Simulation summary

According to r2SCAN meta-GGA, Al on Ga's site next to a vacancy of Ga in wurtzite GaN (P63mc) (charge -3, C1 symmetry, atom: the defect's Al, with 4 N as neighbours) has an on-site IFC along the stiffest principal axis (rest of the lattice fixed) of 28.7 eV/Å², an intermediate principal value of the onsite force-constant tensor Φii (all other atoms clamped) of 20.1 eV/Å² and a minimum principal value of the onsite force-constant tensor Φii (all other atoms clamped) of 17.8 eV/Å².
At the r2SCAN meta-GGA level, P on Ge's site next to interstitial O in diamond-cubic Ge (Fd-3m) (at the measured lattice, charge +1, Cs symmetry, atom: the defect's P, with 1 O and 3 Ge as neighbours) shows an on-site IFC along the stiffest principal axis (rest of the lattice fixed) of 36.8 eV/Å², an intermediate principal value of the onsite force-constant tensor Φii (all other atoms clamped) of 13.9 eV/Å² and a minimum principal value of the onsite force-constant tensor Φii (all other atoms clamped) of 13.2 eV/Å².